Calculations on Ba<sub>3</sub>BiZr<sub>2</sub>O<sub>9</sub> (space group P-3m1) with r²SCAN yield an avg. Bader vol. (Ba) of 23.3 Å^3, an avg. Bader vol. (Bi) of 14.2 Å^3, an avg. Bader vol. (Zr) of 9.9 Å^3 and an avg. Bader vol. (O) of 14.3 Å^3.